HSE run on ZnSe in R3m finished: theoretical electronic band gap = 2.45 eV [expt.: ZnSe (F-43m): band gap 2.7 eV (p-type)]
r²SCAN run on La3Cu2AgIn3 intermetallic in #189 finished: theoretical electronic band gap = 0.00 eV
HSE run on cesium lanthanum plutonium telluride Cs3LaPu2Te6 in #12 finished: theoretical electronic band gap = 2.12 eV
r²SCAN run on ScAg2Bi intermetallic in #123 finished: theoretical electronic band gap = 0.00 eV
r²SCAN run on CaIrAl5 in P4/mmm finished: theoretical electronic band gap = 0.00 eV
HSE run on thallium copper technetium oxide TlCuTc2O8 in #12 finished: theoretical electronic band gap = 1.38 eV
HSE run on sodium gallium chloride Na4GaCl5 in #12 finished: theoretical electronic band gap = 4.59 eV
r²SCAN run on HoPd3S4 in Pm-3n (remark: 4f levels left out) finished: theoretical electronic band gap = 0.00 eV